DFT results

compound; symmetry; system; method; result; experiment
Cs4Zn2PbSn; Pmmn; temperature: 300; DFT-r2SCAN; lattice thermal conductivity κL in the c direction at 300 K from the phonon BTE with the r2SCAN functional 0.34 W/mK; -
Y4C3; I-43d; temperature: 300; DFT-r2SCAN; lattice thermal conductivity κL in the c direction at 300 K from the phonon BTE with the r2SCAN functional 3.89 W/mK; -
La3Au3Bi3As; R3c; temperature: 300; DFT-r2SCAN; lattice thermal conductivity κL in the c direction at 300 K from the phonon BTE with the r2SCAN functional 1.14 W/mK; -
LuGaO3; P63cm; temperature: 300; DFT-r2SCAN; lattice thermal conductivity κL in the c direction at 300 K from the phonon BTE with the r2SCAN functional 16.88 W/mK; -
Co3RhSn3Ge3Te6; R-3; temperature: 300; DFT-r2SCAN; lattice thermal conductivity κL in the c direction at 300 K from the phonon BTE with the r2SCAN functional 3.71 W/mK; -
Be4Al3Si5C7N3; R3m; temperature: 300; r2SCAN+rVV10; lattice thermal conductivity κL in the c direction at 300 K from the phonon BTE with the r2SCAN functional 63.44 W/mK; -
MgAu2HfS4; P2/m; temperature: 300; DFT-r2SCAN; lattice thermal conductivity κL in the c direction at 300 K from the phonon BTE with the r2SCAN functional 4.86 W/mK; -
G-La2Si2O7; P2_1/c; temperature: 300; DFT-r2SCAN; lattice thermal conductivity κL in the c direction at 300 K from the phonon BTE with the r2SCAN functional 1.61 W/mK; -
wurtzite BeSe; -; temperature: 300; DFT-r2SCAN; lattice thermal conductivity κL in the c direction at 300 K from the phonon BTE with the r2SCAN functional 80.32 W/mK; -
BeSnP2; I-42d; temperature: 300, grain: 20; DFT-r2SCAN; lattice thermal conductivity κL in the c direction at 300 K from the phonon BTE with the r2SCAN functional 33.10 W/mK; -
In3GaN4; I-42m; temperature: 300; DFT-r2SCAN; lattice thermal conductivity κL in the c direction at 300 K from the phonon BTE with the r2SCAN functional 58.54 W/mK; -
Ca2Ta2O7; P21; temperature: 300; DFT-r2SCAN; lattice thermal conductivity κL in the c direction at 300 K from the phonon BTE with the r2SCAN functional 1.73 W/mK; -
CsTlTi4V6O24; R-3; temperature: 300; DFT-r2SCAN; lattice thermal conductivity κL in the c direction at 300 K from the phonon BTE with the r2SCAN functional 1.30 W/mK; -
Be2GeO4; I-4; temperature: 300; DFT-r2SCAN; "lattice thermal conductivity κL in the c direction at 300 K from the phonon BTE with the r2SCAN functional 51.97 W/mK; lattice thermal conductivity enhancement on isotopic purification at 300 K (r2SCAN) 9.8 %"; -
Ba4ZrSb4; P-1; temperature: 300; DFT-r2SCAN; lattice thermal conductivity κL in the c direction at 300 K from the phonon BTE with the r2SCAN functional 0.38 W/mK; -
BaSr3Zn4Sn19; R3m; temperature: 300; DFT-r2SCAN; lattice thermal conductivity κL in the c direction at 300 K from the phonon BTE with the r2SCAN functional 0.30 W/mK; -
Ba4SnP4; P-43n; temperature: 300; r2SCAN+rVV10; lattice thermal conductivity κL in the c direction at 300 K from the phonon BTE with the r2SCAN functional 1.55 W/mK; -
MgCdSb4; F222; temperature: 300; r2SCAN+rVV10; lattice thermal conductivity κL in the c direction at 300 K from the phonon BTE with the r2SCAN functional 2.91 W/mK; -
Te3S; P3121; temperature: 300; r2SCAN+rVV10; lattice thermal conductivity κL in the c direction at 300 K from the phonon BTE with the r2SCAN functional 1.77 W/mK; -
AgB3O5; Pna2_1; temperature: 300; DFT-r2SCAN; lattice thermal conductivity κL in the c direction at 300 K from the phonon BTE with the r2SCAN functional 1.41 W/mK; -
ZnB2O4; I-4; temperature: 300; DFT-r2SCAN; lattice thermal conductivity κL in the c direction at 300 K from the phonon BTE with the r2SCAN functional 29.09 W/mK; -
Be2SnGeP4; P-4m2; temperature: 300; DFT-r2SCAN; "lattice thermal conductivity κL in the c direction at 300 K from the phonon BTE with the r2SCAN functional 27.64 W/mK; lattice thermal conductivity enhancement on isotopic purification at 300 K (r2SCAN) 20.4 %"; -
ZnBe2S3; I-4m2; temperature: 300; DFT-r2SCAN; lattice thermal conductivity κL in the c direction at 300 K from the phonon BTE with the r2SCAN functional 18.04 W/mK; -
Mg2Al2S5; P-3m1; temperature: 300; r2SCAN+rVV10; lattice thermal conductivity κL in the c direction at 300 K from the phonon BTE with the r2SCAN functional 1.46 W/mK; -
ZnGa4ON4; Imm2; temperature: 300; DFT-r2SCAN; lattice thermal conductivity κL in the c direction at 300 K from the phonon BTE with the r2SCAN functional 21.65 W/mK; -
ZnAl2GeSb4; I-42m; temperature: 300; r2SCAN+rVV10; lattice thermal conductivity κL in the c direction at 300 K from the phonon BTE with the r2SCAN functional 26.10 W/mK; -
Sc6WO12; R-3; temperature: 300; DFT-r2SCAN; lattice thermal conductivity κL in the c direction at 300 K from the phonon BTE with the r2SCAN functional 7.37 W/mK; -
cubic Sc2O3; Ia-3; temperature: 300; DFT-r2SCAN; lattice thermal conductivity κL in the c direction at 300 K from the phonon BTE with the r2SCAN functional 14.22 W/mK; thermal conductivity 18 W/(m K) (single crystal, undoped)
BaAs2O6; C2; temperature: 300; r2SCAN+rVV10; lattice thermal conductivity κL in the c direction at 300 K from the phonon BTE with the r2SCAN functional 0.77 W/mK; -
BaGeSi; Pmn21; temperature: 300; DFT-r2SCAN; lattice thermal conductivity κL in the c direction at 300 K from the phonon BTE with the r2SCAN functional 1.12 W/mK; -
TiGe7O16; Cmmm; temperature: 300; DFT-r2SCAN; lattice thermal conductivity κL in the c direction at 300 K from the phonon BTE with the r2SCAN functional 31.04 W/mK; -
Mg2FeH6; Fm-3m; temperature: 300; DFT-r2SCAN; lattice thermal conductivity κL in the c direction at 300 K from the phonon BTE with the r2SCAN functional 7.50 W/mK; -